Simulation summary

Task: estimate the PBE+SOC result for a Cd dopant on an In site in ε-Au3In (doped with 12.5% cadmium).
Answer: average DOS within approximately ±0.4 eV of the Fermi level 0.307 states/eV per atom

Q: What does DFT-PBE give for the (110) surface of Li2ClF (space group P4/mmm) (9.5 Å film) (remark: doubtful: the cells may differ in a second way, such as a distortion that only some of them made, so their differences needn't come from the stated change)?
A: The electron affinity χ is 1.35 eV.

Task: estimate the DFT (LDA) result for a neutral Mo-on-V antisite in MoVS2Te2 (space group P3m1) (24-atom cell, from the pure elements) (remark: doubtful: it includes the strain energy of another functional's geometry).
Answer: formation energy 0.53 eV

Q: What does DFT-PBEsol give for a neutral C interstitial in Nb3S4 (space group P63/m) (28-atom cell)?
A: The average DOS within approximately ±0.4 eV of the Fermi level is 0.318 states/eV per atom.